Computed values

compound	case	method	remark	Δμz per cell (TS − initial surface, z pointing out of the surface) [e Å]	Hirshfeld charge on the reacting Si atom at the transition state [e]	Hirshfeld charge on the reacting F atom at the transition state [e]
dimerized Si(100)-(2×1) with one terminal Si-F bond per dimer atom	etch step F(g) → F (on the site's own Si), with the surface's Si-Si parted (the first reaction of F• near the Si-Si dimer bond of (*Si)2(*SiF)SiF; biaxially strained by -2%), lateral cell size: 1.14 nm²	r2SCAN+rVV10	the etchant has already bound at the start; the saddle may be that of another motion	-0.03	0.24	-0.14